1. underdense amorphous InGaZnO4 of density 5.53 g/cm³, O atom (bonded to 1 In, 1 Ga and 2 Zn; 2.95 Å from the defect) at interstitial H (charge -1; as a hydroxyl; nearest metals Zn at 2.5 Å, Ga at 2.6 Å, In at 2.7 Å, Zn at 2.8 Å and Ga at 3.0 Å): LAK on r²SCAN geometries (remark: such values missed their lab check; a learned potential made the glass; the structure isn't a minimum in HSE06; metals trap two of the electrons, and in HSE06 such forms are almost never as stable as charge +1; includes a lasting rearrangement of the glass) ¹⁷O C_Q 2.07 MHz